monoclinic SnHfSiO6 [P2, monoclinic] (under uniaxial strain of +3% in the [010] direction, other dimensions fixed) was studied in GGA-PBEsol (remark: doubtful), where its hole conductivity effective mass (directional harmonic mean) equals 3.175 m0.
trigonal V2S2SeTe [P3m1, trigonal] was studied in PBE+D3(BJ), where its density of states N(E) averaged over approximately E_F ± 0.2 eV equals 0.627 states/eV per atom, its spin polarization around the Fermi energy equals -48.20 % and its maximum atom-resolved spin moment equals 0.853 μB.
trigonal Cd2ZnCl6 [P-3m1, trigonal] was studied in PBE+D3(BJ), where its mean atomic volume equals 23.8 Å^3/atom.
rhombohedral SnZnS2 [R3m, rhombohedral] (biaxial ε_∥ = -1.2%, (0001) plane) was studied in LDA, where its calculated minimum direct band gap equals 1.031 eV.
Within GGA-PBEsol, orthorhombic zirconium titanate [Cmmm, orthorhombic] is found to have a mean atomic volume of 11.5 Å^3/atom.
Within GGA-PBE, bcc cobalt is found to have a net magnetization of 1.75 μB/atom. In the lab, Co (Im-3m) shows a saturation moment per atom of 1.41 μB (bcc).
Within WC, tetragonal K2AuAlI6 [P4/mmm, tetragonal] (pressure: 4 GPa) is found to have a density of states N(E) averaged over approximately E_F ± 0.2 eV of 0.091 states/eV per atom.
monoclinic zirconium triselenide [P21/m, monoclinic] was studied in r²SCAN+D3(BJ), where its calculated minimum direct band gap equals 0.898 eV.